An O atom (bonded to 2 In and 1 Ga; to 2 In, 1 Ga and 1 Zn without the defect; 2.34 Å from the defect) at an O vacancy holding one H (charge -1; as H on metal; the missing O was bonded to 2 In, 1 Ga and 1 Zn; nearest metals Zn at 1.9 Å, In at 2.0 Å, In at 2.5 Å, Ga at 2.6 Å and Zn at 3.2 Å) in amorphous In-Ga-Zn-O (In:Ga:Zn = 2:1:2) was studied in DFT (r2SCAN) (remark: such values missed their lab check; a learned potential made the glass; metals trap two of the electrons, and in HSE06 such forms are almost never as stable as charge +1), where its ¹⁷O QCC (C_Q) equals 4.52 MHz and its asymmetry η_Q of the quadrupole coupling tensor equals 0.62. The initial uptake of bis(ethylbenzene)molybdenum after the inhibitor acetylacetone (enol) (100 Pa; a full layer wherever it stays) on bare W(110) versus amorphous Si3N4 with 4.3 NH2 and 4.3 NH per nm² (precursor at 10 Pa) was studied in transition-state theory on r2SCAN+rVV10 (no better than guessing on published processes) (remark: this method missed its lab check on sticking probabilities; first steps on ideal surfaces, not a film's selectivity; one patch of a glass that a learned potential made; the slab has a lower form; this approach missed its lab check on selectivity; uptake on Si3N4 is rough; uptake on W(110) may be too high), where its log10 of the uptake rate ratio of W(110) to Si3N4 at 150 °C equals 2.3, its log10 of the uptake rate ratio of W(110) to Si3N4 at 250 °C equals 1.9 and its log10 of the uptake rate ratio of W(110) to Si3N4 at 350 °C equals 1.6.